DFT results

## the reaction CH* → C* + H* on N/Ti-terminated TiN(100)
optB88-vdW//rev-vdW-DF2 results
remark: the same calculation in rev-vdW-DF2 missed its lab check
intrinsic activation energy of the surface step, from the adsorbed reactant: 1.42 eV

## H₂O(a) → OH(a) + H(a) on the Rh(211) facet
optB88-vdW//rev-vdW-DF2 results
remark: the same calculation in rev-vdW-DF2 missed its lab check
intrinsic activation energy of the surface step, from the adsorbed reactant: 0.69 eV
ETS relative to the gas-phase reactant: 0.04 eV

## decomposition of adsorbed CH₂C(C)CH to adsorbed CH₂CC and adsorbed CH on the Ru(0001) surface
rev-vdW-DF2 results
remark: this method missed its lab check
intrinsic activation energy of the surface step, from the adsorbed reactant: 0.80 eV

## OH* dissociation to H* and O* on the Mo(321) surface
optB88-vdW//rev-vdW-DF2 results
remark: the same calculation in rev-vdW-DF2 missed its lab check
intrinsic activation energy of the surface step, from the adsorbed reactant: 0.89 eV